Calculated properties

formula; symmetry; method; result
C17H15N7O; P-1; r2SCAN+rVV10; "formation energy relative to the convex hull 245 meV/atom; cohesive energy per atom 5.07 eV atom⁻¹; theoretical density 1.49 g/cm³"
MgVP2O7; P-1; DFT-HSE06; largest absolute integrated magnetization in any V atomic sphere 2.27 μB